We ran DFT (r2SCAN) on tetragonal Cu1 Ge1 P2 [I-42d] (under biaxial strain of +2% in the (001) plane, other dimensions fixed) (remark: without LO-TO splitting) and found that its highest-frequency Γ mode without LO–TO splitting is 344 1/cm.
When Hf3NbC2N2 [Cmmm] is calculated with HISS+SOC, the computed E_g is 0.00 eV.
We ran DFT-PBEsol on cubic Cu1 Ge1 Sb1 [P213] (remark: doubtful) and found that its electronic DOS in a window of about ±0.4 eV centered on the Fermi energy is 0.429 states/eV per atom.
We ran r²SCAN+rVV10 on delafossite PdCoO2 [R-3m] and found that its V/N is 10.1 A^3/atom.
When Zn3Ga [P-1] is calculated with hybrid DFT (HSE06), the computed E_g is 0.00 eV.
We ran DFT (r2SCAN) on WNi2 [Immm] and found that its computed E_g is 0.00 eV.
We ran hybrid DFT (HSE06) on tetragonal PtS (under biaxial strain of -2.4% in the (110) plane, other dimensions fixed) and found that its computed E_g^dir is 1.980 eV, its strain energy E_s is 26.13 meV/atom and its avg. in-plane stress (+ = tension) is -9.906 GPa. In experiments on unstrained PtS (tetragonal, B17, P42/mmc), the optical gap is 0.8 eV (polycrystal).
When ilmenite-type NiTiO3 (+4.5% [1-100] uniaxial strain, lateral dimensions fixed) is calculated with rigid-ion Morse (force field) (remark: not the ground state), the lowest zone-center optical phonon frequency (negative if imaginary) is 132.9 1/cm.
We ran DFT-PBEsol on D019 Fe3Ga (biaxial ε_∥ = -1.6%, (10-10) plane) and found that its computed E_g is 0.00 eV.
We ran DFT (r2SCAN) on InGaPSb [Pmn21] (remark: without LO-TO splitting) and found that its highest-frequency Γ mode without LO–TO splitting is 341 1/cm.
We ran BLYP on orthorhombic Cl5 Cs1 Ga1 K1 [Imm2] (remark: doubtful) and found that its hole effective mass (harmonic mean over directions) is 3.940 m_0.
We ran DFT-PBEsol on tetragonal Li1 Mg1 Rb1 Se2 [I-4m2] and found that its E_f is -1.28 eV atom⁻¹.
We ran DFT (r2SCAN) on Ag2In2S3Se [C2] and found that its effective mass of electrons is 0.11 m_0.
We ran hybrid DFT (HSE06) on tetragonal Al1 As1 Ga4 P4 [I-4m2] (remark: without LO-TO splitting) and found that its highest-frequency Γ mode without LO–TO splitting is 460 1/cm.
We ran WC on triclinic Al1 Ga3 S6 [P1] and found that its V/N is 21.5 A^3/atom.
We ran EAM (force field) on monoclinic Au2 Pt1 [C2/m] ([100] axis strained uniaxially by -1.2%) (remark: without LO-TO splitting) and found that its highest-frequency Γ mode without LO–TO splitting is 140 1/cm.
We ran hybrid DFT (HSE06) on trigonal Re1 S2 Se4 Sn2 [P3m1] and found that its electronic DOS in a window of about ±0.2 eV centered on the Fermi energy is 0.260 states/eV per atom.
When tetragonal Au1 Ba2 Li1 O4 [P4/mmm] is calculated with SevenNet-l3i5 (machine-learned potential) (remark: without LO-TO splitting), the highest-frequency Γ mode without LO–TO splitting is 510 1/cm.
When hexagonal Ca2 I1 N1 [P63/mmc] (at 0.5 GPa) is calculated with DFT-PBEsol, the static dielectric constant ε_0 is 14.6.
We ran HSEsol on tetragonal Au1 Ni1 Ti2 [P4mm] (under biaxial strain of +2.4% in the (100) plane, other dimensions fixed) and found that its electronic DOS in a window of about ±0.2 eV centered on the Fermi energy is 0.492 states/eV per atom, its avg. Fermi velocity v_F is 4.213 10⁵ m/s, its strain energy E_s is 18.80 meV/atom and its avg. in-plane stress (+ = tension) is 8.088 GPa.
When trigonal Al2 As3 Ga1 [P3m1] (biaxial ε_∥ = -1%, (10-10) plane) is calculated with DFT-PBEsol (remark: without LO-TO splitting), the highest-frequency Γ mode without LO–TO splitting is 376 1/cm.
When cubic Ag1 Cd2 Sc1 [Fm-3m] is calculated with HSE03, the elastic stiffness c44 is 56.61 GPa and the Voigt-Reuss-Hill Poisson ratio ν_VRH is 0.347.
We ran DFT (r2SCAN) on cubic Cd1 Cl6 Cs2 Sr1 [Fm-3m] (biaxial ε_∥ = -1.6%, (110) plane) and found that its static dielectric constant ε_0 is 10.1.
We ran HSE12 on tetragonal Al1 Ir2 Si1 Sr2 [P4mm] and found that its elastic stiffness c33 is 29.15 GPa, its elastic stiffness c44 is 31.89 GPa, its Voigt-Reuss-Hill Poisson ratio ν_VRH is 0.156, its longitudinal wave speed c_L in a polycrystal is 3.734 km/s, its transverse acoustic velocity v_T in polycrystalline form is 2.383 km/s and its Debye characteristic temperature from elastic data is 271.3 K.
We ran GW (G₀W₀@r²SCAN) on rhombohedral Cd3 Hg1 S3 Te1 [R3m] and found that its computed E_g is 1.17 eV.
We ran DFT (LDA) on Ta2RhNiCu2Al2 [P-4m2] (on the lattice of Hf2RhNiCu2Al2) and found that its electronic DOS in a window of about ±0.2 eV centered on the Fermi energy is 0.350 states/eV per atom.
When trigonal Al1 N3 P1 Sb3 [P3m1] is calculated with DFT (LDA) (remark: doubtful: it relaxed to a cell whose proportions differ from the given one's by over 8%), the V/N is 17.7 A^3/atom.
We ran HSEsol on MgYPd4 [F-43m] and found that its computed E_g is 0.00 eV.
We ran DD-r²SCANH on RbLiNa2SeS [Imm2] and found that its computed E_g is 3.90 eV.
We ran DFT (r2SCAN) on orthorhombic Al2 Cu4 Nb1 Ti1 [Pmm2] and found that its ρ is 6.706 g/cm3, its ⟨d_NN⟩ is 2.636 Å, its unit-cell edge length a is 3.750 Å, its lattice parameter b is 3.811 Å, its lattice parameter c is 7.778 Å and its average Cu-site bond length (12 nearest neighbors) is 2.683 Å.
When rhombohedral Ba2 Ir1 Ni1 [R3m] is calculated with rVV10, the computed E_g is 0.00 eV.
We ran HISS+SOC on PdPtSn4 [P4/mmm] and found that its computed E_g is 0.00 eV.